Calculated properties

crystal  symmetry  case  functional  remark  result
Ca6Pd2Ge  #189  (10-10) slab, 13.4-Å-thick slab  DFT (PBEsol)  -  DOS within ~0.2 eV of E_F 0.811 states/eV per atom
VIr7  #225  neutral vanadium on the Ir site (next to 10 Ir and 2 V), 32-atom supercell  r²SCAN+D3(BJ)  -  DOS within ~0.4 eV of E_F 0.799 states/eV per atom
InAl2As2Sb  #119  (100) slab, 4.2-Å-thick slab  r²SCAN+D4+SOC  -  γ_surf 0.64 J/m2
BaSrSi  #62  (100) slab, 12.6-Å-thick slab  DFT-LDA  doubtful: it includes the strain energy of another functional's geometry  γ_surf 0.78 J/m2
IrCo2NiGa4  #166  (10-10) slab, 4.7-Å-thick slab  HSEsol  doubtful  workfunction 4.53 eV
LaPdAs  P63/mmc  -  PET-OMAD-S (machine-learned potential)  -  formation energy per atom -1.29 eV per atom
In2GaPSb2  #156  -  MACE-MPA-0 (machine-learned potential)  -  C44 19.19 GPa; ν_VRH 0.306; theoretical Vickers hardness (H_v, empirical model) 3.315 GPa; longitudinal acoustic velocity (polycrystalline average) 3.896 km s⁻¹; polycrystalline shear wave velocity 2.059 km s⁻¹; elastic Debye temperature θ_D 218.9 K
Hf2O  #136  -  HSE06 hybrid DFT  -  calculated band gap E_g 0.00 eV
MnAg3Pt5  #44  -  PET-OMat-S (machine-learned potential)  -  Voigt–Reuss–Hill shear modulus 49.81 GPa; E_VRH 134.9 GPa; highest phonon frequency at q = 0 for the cell used in the calculation 188.6 cm-1; MnPt8–MnAg8 mixing energy (I4/mmm endmembers as reference) 25.47 meV atom⁻¹; ν_VRH 0.354; longitudinal acoustic velocity (polycrystalline average) 3.763 km s⁻¹
FeAg3F7  Cm  -  DFT (PBEsol)  -  DOS within ~0.4 eV of E_F 0.339 states/eV per atom; spin polarization around the Fermi energy 45.18 %; largest single-site spin moment (m_max) 3.779 μB
Mo3Re2S7Te3  #8  S_Mo⁰ (next to 6 S), supercell size: 30 atoms, reference: pure elements  r2SCAN meta-GGA  doubtful: it includes the strain energy of another functional's geometry  formation enthalpy 6.04 eV
Ca3AuAl3Ge2  P31m  Pb substituting for Al, 1 in 9  mBEEF  doubtful: it includes the strain energy of another functional's geometry  substitution energy E_sub 0.64 eV
KCu2TaSe4  #6  v_K⁰, supercell size: 32 atoms, reference: pure elements  r2SCAN meta-GGA  -  formation enthalpy 3.24 eV
Pd5BiSe2  I4/mmm  sheet, 3 layers  r²SCAN-L  -  DOS within ~0.2 eV of E_F 0.578 states/eV per atom
Ca6Pt5Au  Immm  (001) surface, 22.0 Å film  HISS  -  calculated band gap E_g 0.00 eV
PtTe2  P-3m1  Ni substituting for Pt, 1 in 9  r2SCAN meta-GGA  -  unit-cell parameter a 4.026 Å; c 5.529 Å; mean dopant–neighbour distance over the 6 closest atoms 2.627 Å; relative change in mean atomic volume -1.048 %